Calculated properties

crystal, space group, functional, D(E) averaged from about 0.4 eV below to about 0.4 eV above EF [states/eV per atom]
La₄MgZn₃, Pmmm, HSE, 0.830